Formula; Space group; System; experimental value; Theory; Remark; Surface energy per unit area [J/m²]
AgHgBr3(20-1) slab; P2_1/m; -; -; r²SCAN+D4; -; 0.19
Hf3ZrN; Cm; (11-1) surface; -; r2SCAN meta-GGA; -; 2.11
β-Ag2Te(110) slab; P2_1/c; -; -; RPBE; -; 0.02
Be8Cd8Sn16AsP31(110) slab; P1; -; -; r2SCAN meta-GGA; -; 0.83
PbCdTe2(0001) slab; R-3m; -; -; r²SCAN+rVV10; -; 0.45
Sr3PbI8(10-10) slab; P6_3mc; -; -; r2SCAN meta-GGA; perhaps lowered by a distortion; 0.22
D03 Fe3Ga(210) slab; -; -; -; r2SCAN meta-GGA; -; 2.00
CdAl4P4Se; Cm; (010) surface; -; r²SCAN+rVV10; -; 0.99
α-Si3N4(10-10) slab; -; -; Si3N4 (phase not stated): mean surface energy = 1.8 J/m² (clean powder); r2SCAN meta-GGA; may be polar; 2.86
Cs2NiO2(001) slab; I4/mmm; -; -; r²SCAN+U+rVV10; -; 0.26
Ta3Rh(100) slab; Pm-3n; -; -; DFT (PBEsol); -; 3.08
SmGeO(10-14) slab; R-3m; -; -; r2SCAN meta-GGA; -; 0.85